## pyrite-type palladium dinitride in Pa-3, Co_Pd defect, site fraction 1/16
N12 results
remark: doubtful
substitution energy: 0.11 eV

## ScPd9Ag2 in P4/mmm, Au substituting for Ag, 1 in 8
PET-OMat-S (machine-learned potential) results
substitution energy: -0.17 eV

## Hg2AgBS4 in Pmn2_1, Au_Hg defect, site fraction 1/8
SevenNet-0 (machine-learned potential) results
substitution energy: 0.20 eV

## GaIn4P4Sb in Cm, Se_P defect (site 2 of 4), site fraction 1/12
optB88-vdW results
remark: doubtful: it includes the strain energy of another functional's geometry
substitution energy: 0.10 eV

## Zn5Zr4Hf in P4/mmm, Ti_Hf defect, site fraction 1/4
vdW-DF2 results
remark: doubtful: it includes the strain energy of another functional's geometry
substitution energy: 0.06 eV

## Zn2Cd2SSe3 in Amm2, Te_Se defect (site 2 of 2), site fraction 1/12
r²SCAN+D3(BJ) results
remark: doubtful: it includes the strain energy of another functional's geometry
substitution energy: 0.68 eV

## fluorite plutonia, Cl_O defect, site fraction 1/16
r2SCAN meta-GGA results
remark: doubtful: it includes the strain energy of another functional's geometry
substitution energy: 4.08 eV

## Ti6O in C2/m, B substituting for O, 1 in 4
DFT (PBEsol) results
substitution energy: 5.88 eV

## In3Ga4AlN8 in R3m, Ge substituting for In (site 2 of 3), 1 in 9
PET-OMat-S+D3(BJ) (machine-learned potential) results
substitution energy: -0.90 eV

## Hf6GeAs2 in P31m, Ti_Hf defect (12-fold site), site fraction 1/18
MACE-MPA-0 (machine-learned potential) results
substitution energy: -0.15 eV

## Ga2NP in Cm, Cd_Ga defect (site 1 of 6), site fraction 1/12
HSE06 hybrid DFT results
substitution energy: 1.66 eV

## L12 Pd3Fe in Pm-3m, Cd_Fe defect, site fraction 1/8
MACE-MPA-0 (machine-learned potential) results
substitution energy: -0.57 eV

## Sn7Ge7Si2 in P3m1, Pb_Ge defect (site 3 of 7), site fraction 1/21
r2SCAN meta-GGA results
substitution energy: 0.59 eV

## IrLaSr in P3m1, Gd_La defect, site fraction 1/9
HSE06 hybrid DFT results
substitution energy: 0.34 eV

## SnZr5Sb2 in C2/c, Zn_Sn defect, site fraction 1/4
DFT (PBEsol) results
substitution energy: 0.17 eV

## Y2C3N6 in C2/m, Al_C defect (site 1 of 2), site fraction 1/9
SevenNet-l3i5 (machine-learned potential) results
substitution energy: 1.52 eV